First-principles data

Rh (space group Fm-3m), random substitution of rhodium by magnesium, 2.9 defects per 100 lattice sites, static lattice, directionally averaged | LDA + Kubo-Greenwood on PBEsol geometries | residual resistivity 9.4 μΩ cm | residual resistivity per defect concentration 3.3 μΩ cm per % of sites
AlNi (space group Pm-3m), random substitution of aluminum by silver, mean over directions with stationary atoms, defect-to-lattice-site ratio 11.8:100, or 24% of the aluminum positions | r2SCAN + Kubo-Greenwood on PBEsol geometries | residual resistivity 16.4 μΩ cm | residual resistivity per defect concentration 1.4 μΩ cm per % of sites
Al (space group Fm-3m), randomly placed F atoms on Al sites, 5.8 per 100 lattice sites, atoms at rest, averaged over directions | LDA + Kubo-Greenwood on PBEsol geometries (remark: many defects may have changed form on relaxing) | residual resistivity 18.8 μΩ cm | residual resistivity per defect concentration 3.3 μΩ cm per % of sites
Ru (space group P63/mmc), random substitution of ruthenium by zinc, 3.1 defects per 100 lattice sites, static lattice, directionally averaged | r2SCAN + Kubo-Greenwood on PBEsol geometries | residual resistivity 17.3 μΩ cm | residual resistivity per defect concentration 5.5 μΩ cm per % of sites
CuAl2 (space group I4/mcm), randomly placed W atoms on Al sites, 2.9 per 100 lattice sites, or 4% of the Al sites, atoms at rest, averaged over directions | r2SCAN + Kubo-Greenwood on PBEsol geometries | residual resistivity 48.7 μΩ cm | residual resistivity per defect concentration 17 μΩ cm per % of sites
Ta (space group Im-3m), random substitution of tantalum by argon, 3.0 defects per 100 lattice sites, static lattice, directionally averaged | r2SCAN + Kubo-Greenwood on PBEsol geometries (remark: many defects may have changed form on relaxing) | residual resistivity 23.6 μΩ cm | residual resistivity per defect concentration 7.9 μΩ cm per % of sites
W (space group Im-3m), random substitution of tungsten by copper, 6.0 defects per 100 lattice sites, static lattice, directionally averaged | r2SCAN + Kubo-Greenwood on PBEsol geometries (remark: spin-orbit coupling, which is left out, would probably raise it) | residual resistivity 41.4 μΩ cm | residual resistivity per defect concentration 6.9 μΩ cm per % of sites
ZrN (space group Fm-3m), random substitution of nitrogen by fluorine, mean over directions with stationary atoms, defect-to-lattice-site ratio 12.0:100, or 24% of the nitrogen positions | LDA + Kubo-Greenwood on PBEsol geometries (remark: many defects may have changed form on relaxing) | residual resistivity 123 μΩ cm | residual resistivity per defect concentration 10 μΩ cm per % of sites